Computed values

| Formula | Space group | Case | lab value | Method | Remark | Enthalpy of formation [eV/atom] |
|---|---|---|---|---|---|---|
| Lu2Ge2O5 | P-3m1 | - | - | r2SCAN+rVV10 | - | -2.25 |
| Cs$_{3}$Cl$_{2}$Br | #187 | - | - | PET-MAD-S 1.6 (machine-learned potential) | - | -2.19 |
| Mo-Ru-Ni compound MoRu$_{2}$Ni | #187 | - | - | DFT (PBEsol) | - | 0.13 |
| lanthanum ruthenium aluminum oxide La$_{2}$RuAlO$_{6}$ | #123 | - | - | DFT (PBEsol) | - | -2.76 |
| WMo3Ru4 | P-6m2 | - | - | WC | doubtful: it includes the strain energy of another functional's geometry | 0.08 |
| titanium niobium nitride Ti$_{5}$Nb$_{2}$N$_{7}$ | #12 | C2/m atomic arrangement with 38% mixed pairs | - | DFT-LDA | - | -2.20 |
| titanium platinum sulfide TiPtS$_{4}$ | #10 | - | - | PET-MAD-S 1.6+D3(BJ) (machine-learned potential) | - | -0.99 |
| ordered Sc$_{0.8}$In$_{0.2}$N | #12 | - | - | DFT (PBEsol) | doubtful: it includes the strain energy of another functional's geometry | -1.61 |
| LiPt4Au2Cd | Pmmm | - | - | DFT-LDA | - | -0.16 |
| AuGaS2 | P-6m2 | - | - | PBE+D3 | doubtful: it includes the strain energy of another functional's geometry | -0.09 |
| erbium manganese arsenide Er$_{3}$Mn$_{4}$As$_{4}$ | #47 | - | - | DFT (PBE) | - | -0.58 |
| potassium strontium hydride KSrH$_{3}$ | #221 | - | - | DFT (PBEsol) | - | 0.03 |
| hafnium molybdenum nitride HfMoN$_{2}$ | #187 | - | - | r2SCAN meta-GGA | doubtful: it includes the strain energy of another functional's geometry | -0.94 |
| GeHfO$_{3}$ | #38 | - | - | DFT (PBEsol) | - | -2.54 |
| Ba2ZrTiO6 | Fm-3m | - | - | DFT (PBEsol) | - | -3.31 |
| Sn2HfRuO6 | Fm-3m | - | - | MACE-MPA-0 (machine-learned potential) | - | -1.83 |
| strontium aluminum bismuth oxide Sr$_{2}$AlBiO$_{6}$ | #225 | - | - | DFT-LDA | doubtful: it includes the strain energy of another functional's geometry | -2.72 |
| gallium antimonide GaSb | #205 | - | GaSb (F-43m): formation enthalpy -41.8 kJ/mol (298 K) | r2SCAN meta-GGA | doubtful: it includes the strain energy of another functional's geometry | -0.10 |
| tungsten gallium carbide W$_{3}$GaC | #221 | - | - | SevenNet-l3i5 (machine-learned potential) | - | 0.25 |
| Ga2SeS | Cm | - | - | PET-OMat-S+D3(BJ) (machine-learned potential) | - | -0.63 |
| ordered Sn$_{0.25}$Si$_{0.75}$O$_{2}$ | #5 | - | - | DFT (PBE) | doubtful: it includes the strain energy of another functional's geometry | -2.34 |
| ordered In$_{0.2}$Ga$_{0.8}$As$_{0.2}$Sb$_{0.8}$ | #160 | - | - | vdW-DF-C09 | doubtful: it includes the strain energy of another functional's geometry | -0.10 |
| barium lead zirconium oxide BaPbZr$_{2}$O$_{6}$ | #123 | - | - | DFT-LDA | - | -3.34 |
| Ru-Rh compound Ru$_{2}$Rh | #15 | - | - | DFT (PBE) | doubtful: it includes the strain energy of another functional's geometry | 0.04 |
| iron rhodium germanide Fe$_{2}$Rh$_{3}$Ge$_{3}$ | #55 | - | - | DFT (PBE) | - | -0.23 |
| V$_{4}$Si$_{3}$Sb$_{5}$ | #115 | - | - | DFT (PBE) | - | -0.13 |
| Fe2Co2Pt | R3m | - | - | r2SCAN meta-GGA | - | -0.01 |
| ErNbO2 | R-3m | - | - | DFT (PBEsol) | - | -2.32 |
| ordered Al$_{0.5}$Ga$_{0.5}$BN$_{2}$ | #111 | - | - | MACE-MPA-0 (machine-learned potential) | - | -0.79 |
| Lu$_{2}$C$_{2}$O$_{7}$ | #12 | - | - | DFT (PBE) | - | -2.08 |
| BNO$_{4}$ | #82 | - | - | SevenNet-l3i5+D3(BJ) (machine-learned potential) | - | -0.80 |
| W$_{3}$VS$_{7}$Se | #156 | - | - | rev-vdW-DF2 | - | -0.93 |